Simulation summary

NbP in P-6m2 by PET-OMat-S (machine-learned potential) → atomic volume 16.2 A^3/atom
Sb2O3 in P42/mcm, using the Y2O3 cell parameters by DFT (PBEsol) (remark: doubtful) → mean density of states in a window of roughly ±0.2 eV centred on E_F 0.136 states/eV per atom